DFT-HSE06 run on ScBiO3 (R3c, #161) finished: formation energy = -2.40 eV atom⁻¹
DFT (LDA) run on In4AlPAs4 (Imm2) finished: formation energy = -0.25 eV atom⁻¹
DFT-r2SCAN run on Cu2Sc2Sr3O5S2 (I4/mmm, #139) finished: formation energy = -2.67 eV atom⁻¹
DFT-PBEsol run on SnZnO3 (Pnma, #62) finished: formation energy = -1.56 eV atom⁻¹
DFT-HSE06 run on NaYSSe (Cmmm, #65) finished: formation energy = -1.88 eV atom⁻¹
DFT-PBEsol run on MgBaF2 (R-3m, #166) finished: formation energy = -2.65 eV atom⁻¹
PET-MAD-S 1.6 (machine-learned potential) run on K2RbH3 (Immm, #71) finished: formation energy = -0.21 eV atom⁻¹
AM05 run on Zn4CdMgSe6 (Pmm2, #25) (remark: doubtful: it includes the strain energy of another functional's geometry) finished: formation energy = -0.73 eV atom⁻¹
optB88-vdW run on V2ZrHfGe2 (I4mm, #107) (remark: doubtful: it includes the strain energy of another functional's geometry) finished: formation energy = -0.60 eV atom⁻¹
SCAN+rVV10 run on NaScBa2O4 (P4/mmm, #123) finished: formation energy = -2.90 eV atom⁻¹
DFT (LDA) run on Al2GaTa (I4/mmm, #139) finished: formation energy = -0.33 eV atom⁻¹
DFT-PBEsol run on CuAu5As2 (I4/mmm) finished: formation energy = 0.52 eV atom⁻¹